formula & case & method & remark & ZPE-uncorrected reaction energy (electronic energies only) [eV] & Δ$_{r}$G at 200 °C, p$_{i}$ = 1 bar for every gas [eV] & Δ$_{r}$G at 300 °C, p$_{i}$ = 1 bar for every gas [eV] & Δ$_{r}$G at 400 °C, p$_{i}$ = 1 bar for every gas [eV] \\
\hline
reaction MoH2(EtCp)2(g) + 28 N2O(g) → Mo(s) + 14 CO2(g) + 10 H2(g) + 28 N2(g) & - & optB88-vdW//rev-vdW-DF2 & this method missed its lab check, putting depositions too far uphill & -64.66 & -82.90 & -86.09 & -89.36 \\
reaction Ru(C6H6)(chd)(g) + 2 H2(g) → Ru(s) + C6H6(g) + 3 C2H4(g) & chd: 1,3-cyclohexadiene & RPBE//rev-vdW-DF2 & this method missed its lab check, putting depositions too far uphill & -1.06 & -2.06 & -2.31 & -2.55 \\
reaction RhCp(CO)2(g) + 15/2 H2(g) → Rh(s) + 2 CO(g) + 5 CH4(g) & - & rev-vdW-DF2 & this method missed its lab check, putting depositions too far uphill & -4.65 & -3.10 & -2.99 & -2.86 \\